Calculated properties

r2SCAN meta-GGA predicts that a (11-21) slab of LaAu2Al3 (#191) has a work function Φ of 4.10 eV.
r2SCAN meta-GGA gives the (111) surface of Sc6Al2O (Fm-3m) a work function Φ of 3.74 eV.
r2SCAN meta-GGA gives a (103) slab of Y2CoAl8 (#123) (spin polarization neglected) a work function Φ of 3.99 eV.
r2SCAN meta-GGA gives a (100) slab of TiCo4Ga3 (#139) a work function Φ of 4.74 eV.